{"formula": "(111) L12 GeNi3 surface", "sg": "Pm-3m", "case": "t_film = 4.1 Å", "xc": "r2SCAN meta-GGA", "E_vac − E_F [eV]": 4.91}
{"formula": "Ba2SrAu3O6", "sg": "C2/m", "xc": "WC", "average volume per atom [Å^3/atom]": 21.3}